Calculated properties

Crystal, Space group, Case, Theory, Remark, Result
Li2Y2I5Br3, Cm, -, r²SCAN+D3(BJ), doubtful, electron effective mass m* 0.98 mₑ
Fe3Co2Pt7Ni2, P4/mmm, -, DFT (LDA), doubtful: it includes the strain energy of another functional's geometry, ΔE_f -0.1 eV/atom
U2Fe2Sn, P4/mbm, "(100)-oriented surface, slab thickness = 10.8 Å", DFT (LDA), -, vacuum work function 3.7 eV
Ca2Rh3Al, R-3m, "neutral Rh-on-Al antisite, 24-atom cell, from the pure elements", PET-OMat-S (machine-learned potential), -, ΔE_f 1.3 eV